ReRuIr4 (space group P2/m) was studied in PET-OMat-S (machine-learned potential), where its bulk modulus B0 equals 324 GPa. Within DFT (PBEsol), Cd4SSe2Te (space group I-42m) is found to have a bulk modulus B0 of 52 GPa. Within DFT (PBEsol), Rb2CaBr4 (space group I4/mmm) is found to have a bulk modulus B0 of 17 GPa. BaGd2S3 (space group C2/m) was studied in PET-OMat-S (machine-learned potential), where its bulk modulus B0 equals 65 GPa. SrRu2O6 (space group P63/mcm) was studied in MACE-MPA-0 (machine-learned potential), where its bulk modulus B0 equals 79 GPa. GdZnSi (space group P-6m2) was studied in DFT (PBEsol), where its bulk modulus B0 equals 90 GPa. Within r2SCAN meta-GGA, Au2CdSiS2Se2 (space group C2) is found to have a bulk modulus B0 of 40 GPa. Within MACE-MPA-0 (machine-learned potential), Nb3SnTe6 (space group P6_322) is found to have a bulk modulus B0 of 34 GPa.